Computed values

[derived from r2SCAN and from AFQMC on cohesion (with the RPA's size correction)] beta-Li3N (P63/mmc): cohesive energy per unit volume (AFQMC) = 0.344 eV/Å³
[HSE06+D3] palladium platinum iodide PdPtI4 (C2/c): calculated band-gap energy = 1.60 eV
[r2SCAN+rVV10] potassium cadmium zinc phosphide K2CdZnP2 (Ibam): magnetization M = 0.00 μ_B/atom
[DFT-PBE] NaCaBi intermetallic (P63/mmc): V/N = 30.5 Å³/atom
[DFT-r2SCAN] technetium aluminum silicide TcAlSi (P4/nmm): crystallographic density D_x = 6.33 g/cc, energy above the convex hull of competing phases = -127 meV/atom, cohesive energy = 5.52 eV/atom
[DFT-r2SCAN] LiNi2Ga4 (P4/mmm): formation energy = -0.37 eV/atom
[DFT-r2SCAN] LaI3 (lanthanum iodide) (P-6): V/N = 50.8 Å³/atom
[DFT-r2SCAN] Na4MoO4(SO4) (F222): magnetization M = 0.00 μ_B/atom
[DFT-r2SCAN] CsBa2InPa2O9 (P4/mmm): formation energy = -3.19 eV/atom
[DFT-r2SCAN] zinc manganese oxide ZnMn2O3 (Cc): calculated direct band gap = 0.54 eV
[DFT-r2SCAN] strontium bismuth telluride SrBiTe (Pmn21): V/N = 37.6 Å³/atom
[DFT-r2SCAN] Sr2Fe3NiAs4 (Ccce): crystallographic density D_x = 5.99 g/cc, energy above the convex hull of competing phases = 5 meV/atom, cohesive energy = 4.03 eV/atom, density of states at the Fermi level = 0.32 per eV per atom